A Si atom (bonded to 3 O at 1.61 to 1.64 Å and 1 Si at 2.44 Å; 1.4 Å from the defect's centre; 4.3 Å into the amorphous SiO2 from the interface) at an O vacancy (charge 0; 4.8 Å into the amorphous SiO2 from the interface) in a stack of Al₂O₃ on SiO₂ (both amorphous) was studied in HSE06 ΔSCF (remark: atoms' shifts narrowly missed their lab check; one small model of the interface; the frozen core made Si's shifts 12% too large in test molecules), where its core-level Si 2p binding-energy shift (relative to the same atom without the defect) equals -0.61 eV.

An N atom (bonded to C and Mo; accepting an H bond from O; one of 2 alike) of intact adsorbed Mo(NtBu)2(NMe2)2 on non-crystalline Al₂O₃ carrying 7.2 OH per nm² of surface (areal coverage of 0.45 per square nanometer) was studied in PBEsol ΔSCF on r2SCAN+rVV10 geometries (remark: not checked against measurements; one small patch, and a learned potential made the glass; the surface is metastable, as it has a lower form; at best metastable, as a reacted form is lower; a bond of the surface opens), where its core-level N 1s binding-energy shift (relative to N bonded to C and Mo in gaseous Mo(NtBu)2(NMe2)2) equals 0.73 eV.

The Al-vacancy pair (AlSi–VC) in 4H-silicon carbide (C at the h site, Si at the k site, total moment 0 μB for q = +1 and 1 μB for q = 0, metastable geometry for q = +1) was studied in DD-r2SCAN + one-dimensional multiphonon theory with HSE06 coupling (remark: from an extrapolated curve; other routes probably dominate; such values missed their lab check badly, and real capture can be far faster), where its direct multiphonon capture cross-section at 300 K (electron capture at charge +1) equals 9.7e-18 cm².

Within r²SCAN, the B-Mg pair (BGa–MgGa) in gallium arsenide (charge state -1) is found to have a Bader charge of As (one atom 4.3 Å from the defect's centre) of -0.93 e, a Bader charge of Ga (one atom 4.4 Å from the defect's centre) of 0.66 e, a Bader charge of Ga (mean over 2 atoms 4.5 Å from the defect's centre) of 0.67 e, a Bader charge of Ga (mean over 3 atoms 5.2 Å from the defect's centre) of 0.66 e, a Bader charge of Ga (mean over 2 atoms 5.3 Å from the defect's centre) of 0.66 e and a Bader charge of Ga (one atom 5.9 Å from the defect's centre) of 0.65 e.